* Ta2RuFe3 (P63/mmc): PBEsol+DMFT largest long-lived d-shell local moment in the paramagnetic state 0.712 Bohr magnetons, largest instantaneous d-shell moment m_inst 1.974 Bohr magnetons, quasiparticle mass renormalization 1.734
* L21 Co2FeAl: PBEsol+DMFT largest long-lived d-shell local moment in the paramagnetic state 2.547 Bohr magnetons, largest instantaneous d-shell moment m_inst 2.763 Bohr magnetons
* HfNi2As2 (P-3m1), V_{Hf}^{×} center, 30-atom simulation cell: PBEsol+DMFT largest long-lived d-shell local moment in the paramagnetic state 0.077 Bohr magnetons, largest instantaneous d-shell moment m_inst 1.013 Bohr magnetons
* NbAlC (P4/nmm): PBEsol+DMFT largest long-lived d-shell local moment in the paramagnetic state 0.068 Bohr magnetons, largest instantaneous d-shell moment m_inst 1.671 Bohr magnetons, quasiparticle mass renormalization 1.043
* epsilon-Fe5Al8, Sc_{Al} center (12-fold site), 1 of 16 replaced: PBEsol+DMFT largest long-lived d-shell local moment in the paramagnetic state 1.456 Bohr magnetons, largest instantaneous d-shell moment m_inst 2.121 Bohr magnetons
* Ti3InN (Pm-3m), Ge_{In} center, doped with 25% germanium: PBEsol+DMFT largest long-lived d-shell local moment in the paramagnetic state 0.203 Bohr magnetons, largest instantaneous d-shell moment m_inst 1.618 Bohr magnetons
* Ni2PbPtO6 (R3): PBEsol+DMFT largest long-lived d-shell local moment in the paramagnetic state 1.815 Bohr magnetons, largest instantaneous d-shell moment m_inst 1.877 Bohr magnetons
* B3 MgSe, Nb_{Mg} center, 1 of 27 replaced: PBEsol+DMFT largest long-lived d-shell local moment in the paramagnetic state 2.725 Bohr magnetons, largest instantaneous d-shell moment m_inst 2.891 Bohr magnetons
* Na2MnSnSe4 (P-4), Na_{Mn}^{×} center, 32-atom simulation cell: PBEsol+DMFT largest long-lived d-shell local moment in the paramagnetic state 4.773 Bohr magnetons, largest instantaneous d-shell moment m_inst 4.797 Bohr magnetons
* Li2PbF6 (R3), Ni_{Li} center (site 1 of 2), 1 of 8 replaced: PBEsol+DMFT largest long-lived d-shell local moment in the paramagnetic state 1.919 Bohr magnetons, largest instantaneous d-shell moment m_inst 1.942 Bohr magnetons
* CoPd (P-6m2), Al_{Co} center (next to 9 Co and 3 Pd), doped with 25% aluminum: PBEsol+DMFT largest long-lived d-shell local moment in the paramagnetic state 1.817 Bohr magnetons, largest instantaneous d-shell moment m_inst 1.974 Bohr magnetons
* YFePd6 (P4/mmm), V_{Fe}^{×} center, 32-atom simulation cell: PBEsol+DMFT largest long-lived d-shell local moment in the paramagnetic state 3.031 Bohr magnetons, largest instantaneous d-shell moment m_inst 3.127 Bohr magnetons
* B2 CoFe, Al_{Co} center, 1 of 16 replaced: PBEsol+DMFT largest long-lived d-shell local moment in the paramagnetic state 2.299 Bohr magnetons, largest instantaneous d-shell moment m_inst 2.608 Bohr magnetons
* V2Pt9Ga (P4/mmm), Ni_{Pt} center (site 1 of 4), doped with 5.56% nickel: PBEsol+DMFT largest long-lived d-shell local moment in the paramagnetic state 1.066 Bohr magnetons, largest instantaneous d-shell moment m_inst 2.067 Bohr magnetons
* 9R-BaSiO3, Ni_{Si} center (site 1 of 2), doped with 16.7% nickel: PBEsol+DMFT largest long-lived d-shell local moment in the paramagnetic state 0.000 Bohr magnetons, largest instantaneous d-shell moment m_inst 1.165 Bohr magnetons
* TaAl2 (Pnma), Ti substituting for Ta, 1 in 8: PBEsol+DMFT largest long-lived d-shell local moment in the paramagnetic state 0.143 Bohr magnetons, largest instantaneous d-shell moment m_inst 1.624 Bohr magnetons
* ZrTa2MoSiGe (C2): PBEsol+DMFT largest long-lived d-shell local moment in the paramagnetic state 0.146 Bohr magnetons, largest instantaneous d-shell moment m_inst 1.780 Bohr magnetons, quasiparticle mass renormalization 1.052
* CrMn2C(110) surface (Cmcm), 7.6 Å thick layer: PBEsol+DMFT largest long-lived d-shell local moment in the paramagnetic state 3.507 Bohr magnetons, largest instantaneous d-shell moment m_inst 3.677 Bohr magnetons
* Rh3Cu3S8 (R-3m): PBEsol+DMFT largest long-lived d-shell local moment in the paramagnetic state 0.061 Bohr magnetons, largest instantaneous d-shell moment m_inst 1.207 Bohr magnetons
* CrGaF4 (C2/c), Si_{Ga} center, 1 of 6 replaced: PBEsol+DMFT largest long-lived d-shell local moment in the paramagnetic state 3.928 Bohr magnetons, largest instantaneous d-shell moment m_inst 3.960 Bohr magnetons
* FeSi2 (Cmce), Au_{Fe} center (site 2 of 2), 1 of 8 replaced: PBEsol+DMFT largest long-lived d-shell local moment in the paramagnetic state 0.236 Bohr magnetons, largest instantaneous d-shell moment m_inst 1.567 Bohr magnetons
* LaNb2Al4 (I4/mmm), (100) surface, 3.5 Å film: PBEsol+DMFT largest long-lived d-shell local moment in the paramagnetic state 0.139 Bohr magnetons, largest instantaneous d-shell moment m_inst 1.769 Bohr magnetons, quasiparticle mass renormalization 1.054
* Ag2Cr2SnS6(010) surface (C2/m), 10.7 Å thick layer: PBEsol+DMFT largest long-lived d-shell local moment in the paramagnetic state 3.117 Bohr magnetons, largest instantaneous d-shell moment m_inst 3.340 Bohr magnetons
* Ca5MnP4 (Cm): PBEsol+DMFT (remark: not the ground state) largest long-lived d-shell local moment in the paramagnetic state 4.638 Bohr magnetons, largest instantaneous d-shell moment m_inst 4.681 Bohr magnetons